First-principles data

Calculations on Cu4 Ga1 Te5 in Cm, #8 with BEEF-vdW yield a density of states within about 0.4 eV of the Fermi energy of 0.536 states/eV per atom.
Calculations on Au substituting for Pt (site 2 of 2) in V5Pt4Pd in P4/mmm (12.5% Au) with GGA-PBEsol yield a density of states within about 0.4 eV of the Fermi energy of 0.901 states/eV per atom.
With HSE, we obtain for substitutional Zr on the Sr site (site 1 of 2) in Cu1 Ga1 Sr2 in R3m, #160 (1/14 substitution) a density of states within about 0.4 eV of the Fermi energy of 0.646 states/eV per atom.
With r2SCAN+SOC, we obtain for Ti substituting for Sc in La3ScZn4 in P4/mmm (1 in 4) a density of states within about 0.4 eV of the Fermi energy of 0.927 states/eV per atom.